Simulation summary

At the HSE06 on r²SCAN geometries level, an In atom (bonded to 5 O at 2.06 to 2.22 Å) in amorphous multicomponent oxide with In, Ga and Zn cations in a mole ratio of 3:2:1 (defect-free, quenched sample 8) (remark: such values missed their lab check, which had only other elements; a learned potential made the glass) shows a ¹¹⁵In quadrupolar coupling constant C_Q of -175 MHz. According to DFT-r2SCAN, the ($\mathrm{In_{Zn}}$ + $\mathrm{H_{i}}$) complex in ZnSe (charge 0, C3v symmetry, atom: the defect's H, with 1 In as neighbours) has a largest wavenumber from the one-atom partial Hessian (rest of the lattice frozen) of 1512 cm⁻¹, a single-atom vibrational frequency along the axis of intermediate stiffness with all other atoms frozen of 683 cm⁻¹ and an Einstein wavenumber along the softest principal axis (all other atoms fixed) of 683 cm⁻¹. At the ωB97M-V//ωB97X-D3(BJ) level, the gas-phase silylation Mo(CH2CHCH2)Cp(CO)2 + SiHCl3 → Mo(SiCl3)Cp(CO)2 + CH3CHCH2 (remark: not checked against measurements; DFT didn't confirm the whole path; part of the path wasn't followed, so the barrier may be higher) shows an activation enthalpy ΔH‡ at 298 K relative to separated reactants (singlet pathway) of 74.0 kJ mol⁻¹. According to r²SCAN+rVV10, the reaction Hf(CH3CN)* + CH3CN(g) → Hf(CH3CN)2* at a top Hf atom (originally bonded to 6 F) on HfF$_4$ (100) (1.52 nm² cell) (remark: not checked against measurements; a state may be metastable) has a ligand-uptake reaction energy of -1.05 eV. At the rev-vdW-DF2 level, CO on CO-precovered Ir(211) (precoverage 7.3 nm⁻²) (1.09 nm² cell) (remark: the layer rearranges into a higher form than its reference, and a lower one may exist; the layer has a lower arrangement that the search missed) shows a d$_{min}$(C–Ir), adsorbate C to surface Ir of 2.04 Å and a C–O bond distance in the adsorbate of 1.18 Å. According to RPBE//rev-vdW-DF2, the elementary step Al(N(CH$_3$)$_2$)2F* → Al(N(CH$_3$)$_2$)2* + F* over the Al–Ru-terminated (110) surface of RuAl (remark: this method puts whole depositions too far uphill) has a ΔE$_{rxn}$ (species adsorbed separately) of 1.25 eV. According to DD-r²SCAN, Sn on Hf's site next to interstitial Cu in monoclinic HfO2 (P21/c) (in its lowest form at each charge) (remark: not checked against measurements) has a relaxation volume in charge state -1 with the Fermi level at the valence band maximum of 19.6 Å3, a relaxation volume of the defect with charge -1, electron chemical potential at the CBM of 18.4 Å3, a biaxial strain coefficient of the formation energy ((001) plane, tensile strain positive) in charge state -1, Fermi energy at the valence-band maximum of -349 meV/% and a rate of change of formation energy with axial tensile strain, stress applied along [100] only, charge -1, electron chemical potential at the valence band maximum of -155 meV/%. At the rev-vdW-DF2 level, H at a subsurface interstitial site of Si-terminated MnP-structured RhSi(011) (axes b < a < c, the most weakly bound atom of an adsorbed layer of 10.1 H atoms/nm² (8 per cell), with the others left on the surface, most stable site up to 2.15 Å deep) (remark: this method missed its lab check on pure metals) shows an energy relative to adsorbed H of 0.90 eV.